Calculated properties

Sn2CdPb2SeTe4 (Amm2, no. 38)
functional: PET-OMAD-S (machine-learned potential)
remark: doubtful: the cell and its end members may not have kept one structure
formation energy referenced to the I4/mmm phases of Sn2Pb3SeTe4 and Sn2Cd3SeTe4: 8.004 meV per atom

Sn2Cd2PbSeTe4 (Cmmm)
functional: DFT-PBEsol
remark: doubtful: the cell and its end members may not have kept one structure
formation energy referenced to the I4/mmm phases of Sn2Pb3SeTe4 and Sn2Cd3SeTe4: 12.00 meV per atom